First-principles data

cadmium tin telluride CdSn2Te3 (I4/mmm), neutral vacant Cd site, 30-atom cell, from the pure elements
functional: rev-vdW-DF2
remark: doubtful: it includes the strain energy of another functional's geometry
formation energy: 0.7 eV

mercury manganese fluoride HgMnF6 (R-3), neutral interstitial F, 32-atom cell
functional: PBEsol+DMFT
largest lasting moment of a d shell in the paramagnet: 2.959 μB
largest instantaneous moment of a d shell: 3.111 μB

intermetallic PdGa4Al (I4/mcm), neutral Ga on the Al site, 24-atom cell, from the pure elements
functional: HSE06
remark: doubtful: it includes the strain energy of another functional's geometry
formation energy: 0.2 eV

Mg2Zn3SSe4 (R3m), Bi dopant on a Mg site (site 2 of 2), 1 in 8
functional: rev-vdW-DF2
remark: doubtful: it includes the strain energy of another functional's geometry
substitution energy: 3.9 eV